First-principles data

crystal	symmetry	theory	net moment [μB per atom]
Cu2O3S3Si2	Pmm2, no. 25	rVV10	0.02